Calculated properties

[optB86b-vdW] NbPd4 in I4/m: electronic density of states near the Fermi level (within about 0.2 eV) = 0.779 states/eV per atom
[HSE06 hybrid DFT] palladium platinum hydride PdPtH6 in R-3, -0.8% (10-10) biaxial strain: electronic density of states near the Fermi level (within about 0.2 eV) = 0.107 states/eV per atom, E_strain = 0.264 meV/atom, ⟨σ∥⟩ (tension positive) = -0.622 GPa
[GGA-PBEsol] Al4Se3S2 in C2/m: electronic density of states near the Fermi level (within about 0.2 eV) = 0.218 states/eV per atom, Voigt–Reuss–Hill shear modulus = 37.84 GPa, E_VRH = 94.85 GPa, Poisson's ratio (Voigt–Reuss–Hill average) = 0.253, isotropic aggregate VP = 5.410 km/s, aggregate shear-wave velocity VS = 3.109 km/s
[MS-PBEl] BaCaN4 in C2, -1% biaxial strain in the (001) plane: electronic density of states near the Fermi level (within about 0.2 eV) = 0.478 states/eV per atom
[AM05] Sr2Ag intermetallic in Pnnm: electronic density of states near the Fermi level (within about 0.2 eV) = 0.592 states/eV per atom
[GGA-PBEsol] PdZnIn4 intermetallic in P4/mmm: electronic density of states near the Fermi level (within about 0.2 eV) = 0.369 states/eV per atom, direction-averaged ωp = 7.170 eV, in-plane Drude plasma frequency = 7.205 eV, c-axis unscreened plasma energy = 7.098 eV, direction-averaged ρλ = 11.10 10⁻¹⁶ Ω m², ab-plane ρ × λ = 11.03 10⁻¹⁶ Ω m²
[HSE06 hybrid DFT] rubidium sodium indium silicide RbNaIn2Si2 in P4mm, with the lattice vectors of KNaIn2Si2: electronic density of states near the Fermi level (within about 0.2 eV) = 0.126 states/eV per atom
[LAK] Au2AgSn2 intermetallic in P3m1, with the lattice vectors of Pd2AgSn2: electronic density of states near the Fermi level (within about 0.2 eV) = 0.331 states/eV per atom
[HSE12s] CoCuGa2 intermetallic in I-4m2: electronic density of states near the Fermi level (within about 0.2 eV) = 0.197 states/eV per atom, average Fermi velocity = 7.242 10⁵ m/s
[DFT-LDA] aluminum indium tin sulfide AlIn3Sn2S2 in C2: electronic density of states near the Fermi level (within about 0.2 eV) = 0.069 states/eV per atom
[DFT-LDA] BaMgAu intermetallic in P4/nmm: electronic density of states near the Fermi level (within about 0.2 eV) = 0.709 states/eV per atom
[AM05] cesium indium bromide CsInBr3 in Fm-3m, with the lattice vectors of CsInCl3: electronic density of states near the Fermi level (within about 0.2 eV) = 0.187 states/eV per atom
[HISS] MnZnGa intermetallic in P4/nmm: electronic density of states near the Fermi level (within about 0.2 eV) = 0.324 states/eV per atom, near-EF spin polarization = -20.81 %, maximum site-projected spin moment = 4.338 μ_B
[WC] titanium tantalum carbide TiTa2C3 in Immm, with the lattice vectors of HfTa2C3: electronic density of states near the Fermi level (within about 0.2 eV) = 0.325 states/eV per atom
[r2SCAN meta-GGA] BaRu2BP in I4mm: electronic density of states near the Fermi level (within about 0.2 eV) = 0.220 states/eV per atom, direction-averaged ωp = 2.676 eV, in-plane Drude plasma frequency = 2.938 eV, c-axis unscreened plasma energy = 2.053 eV, direction-averaged ρλ = 35.71 10⁻¹⁶ Ω m², ab-plane ρ × λ = 29.77 10⁻¹⁶ Ω m²
[OFR2] LaHf2Al4 intermetallic in I4/mmm: electronic density of states near the Fermi level (within about 0.2 eV) = 0.893 states/eV per atom
[WC] tantalum titanium carbide Ta3TiC4 in Pmmm: electronic density of states near the Fermi level (within about 0.2 eV) = 0.332 states/eV per atom
[BEEF-vdW] Ge2S3Te in P3m1: electronic density of states near the Fermi level (within about 0.2 eV) = 0.370 states/eV per atom
[GGA-PBEsol] NbCoMo4 intermetallic in Cmm2, +2.4% (001) biaxial strain: electronic density of states near the Fermi level (within about 0.2 eV) = 0.760 states/eV per atom, E_strain = 19.59 meV/atom, ⟨σ∥⟩ (tension positive) = 8.441 GPa
[WC] lithium cobalt phosphide LiCo2P2 in I4/mmm: electronic density of states near the Fermi level (within about 0.2 eV) = 0.546 states/eV per atom
[GGA-PBEsol] zirconium vanadium antimonide ZrVSb in I4/mmm: electronic density of states near the Fermi level (within about 0.2 eV) = 0.634 states/eV per atom
[r2SCAN meta-GGA] ScAg5 intermetallic in P4/mmm: electronic density of states near the Fermi level (within about 0.2 eV) = 0.404 states/eV per atom, direction-averaged ωp = 5.610 eV, in-plane Drude plasma frequency = 5.320 eV, c-axis unscreened plasma energy = 6.150 eV, direction-averaged ρλ = 11.73 10⁻¹⁶ Ω m², ab-plane ρ × λ = 13.13 10⁻¹⁶ Ω m²
[GGA-PBEsol] Sc2TiO in Cmmm: electronic density of states near the Fermi level (within about 0.2 eV) = 0.788 states/eV per atom, average Fermi velocity = 2.713 10⁵ m/s, direction-averaged ωp = 3.422 eV, direction-averaged ρλ = 13.13 10⁻¹⁶ Ω m²
[GGA-PBEsol] BaSrPdAg intermetallic in Amm2: electronic density of states near the Fermi level (within about 0.2 eV) = 0.523 states/eV per atom, average Fermi velocity = 4.903 10⁵ m/s, Voigt–Reuss–Hill shear modulus = 16.03 GPa, E_VRH = 41.45 GPa, Poisson's ratio (Voigt–Reuss–Hill average) = 0.293, isotropic aggregate VP = 2.989 km/s
[WC] Sc4Bi2AsTe in Cmmm: electronic density of states near the Fermi level (within about 0.2 eV) = 0.396 states/eV per atom
[HSEsol+SOC] CdYAl4 intermetallic in Immm: electronic density of states near the Fermi level (within about 0.2 eV) = 0.259 states/eV per atom
[r2SCAN meta-GGA] LaZr2Ni intermetallic in P4/mmm: electronic density of states near the Fermi level (within about 0.2 eV) = 1.209 states/eV per atom, average Fermi velocity = 2.626 10⁵ m/s, direction-averaged ωp = 3.960 eV, in-plane Drude plasma frequency = 3.884 eV, c-axis unscreened plasma energy = 4.108 eV, direction-averaged ρλ = 12.97 10⁻¹⁶ Ω m²
[PBEsol+SOC] Y4Ir3Pd intermetallic in P4/mmm: electronic density of states near the Fermi level (within about 0.2 eV) = 0.503 states/eV per atom
[rev-vdW-DF2] Mo2RhCo intermetallic in Pmmm, uniaxial [001] strain of +3.6%: electronic density of states near the Fermi level (within about 0.2 eV) = 0.722 states/eV per atom, average Fermi velocity = 4.047 10⁵ m/s
[WC] CoB in Pnma, +3% shear strain between [001] and [010]: electronic density of states near the Fermi level (within about 0.2 eV) = 0.216 states/eV per atom
[GGA-PBEsol] YPt2Sn in Fm-3m: electronic density of states near the Fermi level (within about 0.2 eV) = 0.494 states/eV per atom, average Fermi velocity = 7.227 10⁵ m/s, direction-averaged ωp = 6.025 eV, direction-averaged ρλ = 10.44 10⁻¹⁶ Ω m²
[GGA-PBEsol] SrAg2AlGe in Imm2: electronic density of states near the Fermi level (within about 0.2 eV) = 0.406 states/eV per atom, Voigt–Reuss–Hill shear modulus = 27.45 GPa, E_VRH = 72.80 GPa, Poisson's ratio (Voigt–Reuss–Hill average) = 0.326, isotropic aggregate VP = 4.092 km/s, aggregate shear-wave velocity VS = 2.079 km/s